Computed values

| formula | space group | functional | remark | result |
|---|---|---|---|---|
| Cl11 I3 P2 | Cm | r2SCAN+D4 | - | volume 35 Å³ per atom |
| NaVF3 | Pnma | r2SCAN+U+rVV10 | - | calculated band gap 2.6 eV |
| As1 Ga4 Hf4 Lu1 | Pmmn | r2SCAN | - | calculated band gap 0.0 eV |
| Cs2 H1 I1 O1 | P2_1/m | r2SCAN+rVV10 | - | magnetic moment 0.0 μB per atom |
| Bi1 Cs2 I6 Na1 | I4/m | r2SCAN+rVV10 | - | magnetic moment 0.0 μB per atom |
| B1 Bi1 O3 | R-3c | r2SCAN+rVV10 | - | formation energy -2.0 eV per atom |
| Ca1 P2 Se6 Sr1 | P-1 | HSEsol | - | calculated least direct gap 3.14 eV; density 4.36 g/cm³; energy above competing phases 3 meV/atom |
| Dy3 S6 Sc1 | R3 | r2SCAN | 4f moments left out | magnetic moment 0.0 μB per atom |